The reaction N-H* + Al(OiPr)3 → N-Al(OiPr)2* + iPrOH (first ligand exchange) on β-Si$_3$N$_4$(0001) with NH$_2$ at 6.0 × 10¹⁴ cm⁻² and NH at 6.0 × 10¹⁴ cm⁻² (simulation box cross-sectional area: 1.50 nm2) was studied in r²SCAN+rVV10 (remark: not checked against measurements), where its reactant adsorption energy (negative if bound) equals -2.38 eV, its final-state energy with the by-product desorbed, referenced to the isolated reactants equals -0.03 eV, its ΔE$_{rxn}$ (separated reactants → separated products, best site found) equals -1.23 eV, its net energy change for adsorption plus surface reaction, starting from separated reactants and excluding product desorption equals -1.60 eV and its energy cost of releasing the product molecule from the surface into the gas phase equals 1.58 eV.
Within rev-vdW-DF2//r²SCAN+rVV10, the reaction N2H4 → NHNH2* + H* (dissociative adsorption) on adsorbate-free Cu(100) (slab model with a 1.01 nm² lateral cell) (remark: not checked against measurements) is found to have an adsorption energy before reaction (negative if bound) of -0.98 eV and a ΔE$_{rxn}$ from the separated reactants to the product of -0.83 eV.
Within RPBE//r²SCAN+rVV10, the reaction O-SiMe2Cl* + O3 → O-SiMeCl(OOOMe)* (oxidant's insertion; following O-H* + SiMe2Cl2 → O-SiMe2Cl* + HCl; the grafted Si is bonded to one O of the surface) on α-cristobalite SiO$_2$(101) with single silanols (one OH per surface Si) at 4.9 per nm² (slab model with a 1.63 nm² lateral cell) (remark: not checked against measurements) is found to have an adsorption energy before reaction (negative if bound) of 0.08 eV, a ΔE$_{rxn}$ from the separated reactants to the product of -1.89 eV and an energy of the product at the best site found, relative to the separated reactants of -1.96 eV.
Within RPBE//r²SCAN+rVV10, the reaction BCl3(g) → BCl2* + Cl* (dissociative adsorption) at the two atoms of the upper terrace's last dimer (bare Si and bare Si) on Si(001)-(2×1):H surface with SB steps of the rebonded type, bare only at the reaction site (slab model with a 4.73 nm² lateral cell) (remark: not checked against measurements; a bare dimer is flat rather than buckled in some state) is found to have an adsorption energy before reaction (negative if bound) of 0.27 eV and a ΔE$_{rxn}$ from the separated reactants to the product of -1.69 eV.
Within RPBE//r²SCAN+rVV10, the etch step (*Ge)GeCl3 + H(g) → *Ge• + GeHCl3(g) (H• breaking the last Ge-Ge back bond; once the site has reacted with 2 Cl2) on Si0.5Ge0.5(100)-(2×1), with one Cl on each dimer atom (at a site with one Ge that starts bonded to Cl at 2.17, Cl at 2.17, Cl at 2.19 and Ge at 2.57 Å, whose 2.57 Å bond breaks, 1.22 nm² cell) (remark: not checked against measurements; includes the strain of a crowded layer; one random arrangement of the alloy) is found to have a reactant adsorption energy (negative if bound) of 0.08 eV.
Within RPBE//r²SCAN+rVV10, the etch step (*Ge)(*GeH)2GeF + H2O(g) → (*GeH)2GeF(OH) + *GeH (H2O breaking the Ge-Ge back bond) on (110)-oriented germanium in which every top surface atom carries one H atom (simulation box with 1.36 nm² in-plane area) (remark: not checked against measurements) is found to have a reactant adsorption energy (negative if bound) of -0.04 eV and a reaction energy ΔE$_r$ (product relative to isolated reactants) of 0.57 eV.
Within HSE06-D3(BJ)//r²SCAN+rVV10, the reaction Ga(CH3)3(g) → Ga(CH3)2* + CH3* (dissociative adsorption; Ga(CH3)2 goes to the N rest atom and CH3 to the In adatom) at an adatom and the nearest rest atom (bare In and bare N) on clean InN(000-1)-(2×2) surface with In adatoms (slab model with a 1.30 nm² lateral cell) (remark: not checked against measurements) is found to have an adsorption energy before reaction (negative if bound) of -2.62 eV and a ΔE$_{rxn}$ from the separated reactants to the product of -3.63 eV.
Within ωB97M-V//r²SCAN+rVV10, the reaction Ga(C2H5)3(g) → Ga(C2H5)2* + C2H5* (dissociative adsorption; Ga(C2H5)2 goes to the Sb atom and C2H5 to the In atom) at two bonded surface atoms (bare In and bare Sb) on clean (110) face of InSb (slab model with a 1.80 nm² lateral cell) (remark: not checked against measurements) is found to have an adsorption energy before reaction (negative if bound) of -0.97 eV and a ΔE$_{rxn}$ from the separated reactants to the product of -1.13 eV.